Simulation summary

Task: estimate the r2SCAN+rVV10 result for La7PtCl12 (space group R-3).
Answer: plasma frequency ωp 1.07 eV, root-mean-square Fermi velocity 2.73 ×10⁵ m/s, resistivity–mean free path product (ρλ) 122 ×10⁻¹⁶ Ω m², ħω_p,min 0.24 eV, plasma frequency along the direction where it is highest 1.82 eV and ρ0λ along the best axis 42.7 ×10⁻¹⁶ Ω m²

Q: What does r2SCAN+rVV10 give for C10H8Cl2O4 (space group P-1)?
A: The effective mass of electrons at an angle of 13° to [110] is 4.5 m_0 and the effective mass of electrons at an angle of 9° to [1−10] is 32 m_0.